Simulation summary

crystal; space group; system; theory; remark; result
CsCl-type InRh; -; Sb(Rh), on 1 of 16 sublattice sites; DFT-r2SCAN; -; electronic density of states near the Fermi level (within about 0.4 eV) 0.485 states/eV per atom
PdRh; P3m1; (11-20) face, 9.5 Å slab; DFT-HSE06; doubtful: it includes the strain energy of another functional's geometry; surface energy σ 1.96 J/m2
Fe3Ge; Pm-3m; Sn substituting for Fe, 4.17% Sn; mBEEF; -; "electronic density of states near the Fermi level (within about 0.4 eV) 0.559 states/eV per atom; spin polarization around the Fermi energy -11.65 %; total magnetization of the cell 55.81 μB; maximum local spin moment 2.596 μB"
Cu4Hf3Sn4; I-42m; neutral V(Hf) (site 2 of 2), 33-atom supercell, referenced to the pure elements; DFT-r2SCAN; -; formation energy 2.91 eV
Mn2RuSn; F-43m; (110) face, 6.4 Å slab; DFT-PBEsol; -; "electronic density of states near the Fermi level (within about 0.2 eV) 1.027 states/eV per atom; spin polarization around the Fermi energy 0.74 %; maximum local spin moment 3.544 μB"
MoP2; Cmc2_1; Li(Mo), on 1 of 12 sublattice sites; SOGGA; -; substitution energy E_sub 2.49 eV
Ba3Sr5Ca2Zn2; Imm2; -; DFT-PBEsol; -; V/N 43.3 Å^3/atom
Zr4ZnGa; P4/mcc; neutral Zr vacancy, 24-atom cell; DFT-PBEsol; -; electronic density of states near the Fermi level (within about 0.4 eV) 1.069 states/eV per atom